r²SCAN+rVV10 run on clean (0001) facet of Ru, reaction [C6H5N]H* + Ru(dmpd)2 → [C6H5N]Ru(dmpd)* + Hdmpd (Ru(dmpd)2 = bis(2,4-dimethylpentadienyl)ruthenium) at a full inhibitor layer of aniline (bound by aniline → C6H6N* + ½ H2; 1.9 per nm²), 1.57 nm² cell (remark: not checked against measurements) finished: ΔE_rxn (separated reactants → adsorbed products) = 0.49 eV
RPBE//rev-vdW-DF2 run on SiHCl3(ads) → SiCl3(ads) + H(ads) on HfSi(210) (Si termination, b < c < a setting) (remark: not checked against measurements) finished: reaction energy at infinite separation of the adsorbed species = -0.37 eV
rev-vdW-DF2 run on CH3CCH(ads) → CH3CC(ads) + H(ads) on hexagonal MoSi2(10-11) (Si termination) (remark: not checked against measurements) finished: reaction energy at infinite separation of the adsorbed species = 0.22 eV
rev-vdW-DF2 run on CHCHCHCHCH(a) → CHCHCHCHC(a) + H(a) on the Rh(111) facet (remark: not checked against measurements) finished: reaction energy at infinite separation of the adsorbed species = -0.25 eV